Calculated properties

At the r²SCAN+rVV10 level, Gd1 Ge1 K1 Se4 (P21, No. 4) shows a conduction-band effective mass along b of 0.51 m0, an electron mass 3° off the a-axis of 2.5 m0 and a me* at 3° from the ab-plane normal of 18 m0.

At the r2SCAN meta-GGA level, As1 Ga1 O3 (Pcca, No. 54) shows a me* along a of 0.38 m0, an electron effective mass me* along the c direction of 0.59 m0 and a conduction-band effective mass along b of 0.80 m0.

According to r2SCAN meta-GGA, Pt1 S1 (P42/m, No. 84) has a mn* parallel to the (001) plane of 0.56 m0 and an electron effective mass me* along the c direction of 1.0 m0.

At the r²SCAN+U level, NaIn2UBr6 (R3) shows a mn* parallel to the (001) plane of 2.4 m0 and an electron effective mass me* along the c direction of 1.1 m0.

According to r²SCAN+U, Cl6 Mg1 Mn1 Na1 (C2/c, No. 15) has a conduction-band effective mass along b of 4.4 m0 and an electron effective mass at 10° from [101] of 17 m0.

According to r2SCAN meta-GGA, Ca1 Ge2 S4 (Pnma, No. 62) has an electron effective mass me* along the c direction of 0.47 m0, a conduction-band effective mass along b of 0.81 m0 and a me* along a of 1.3 m0.

According to r²SCAN+U, SrMg14FeO16 (Pmmm) has a me* along a of 0.36 m0, an electron effective mass me* along the c direction of 0.36 m0 and a conduction-band effective mass along b of 0.38 m0.

At the r²SCAN+rVV10 level, C3H9Cl4SSb (C2/c, No. 15) shows an electron effective mass at 14° from [101] of 1.1 m0, a conduction-band effective mass along b of 3.3 m0 and an electron effective mass at 18° from [10−1] of 5.4 m0.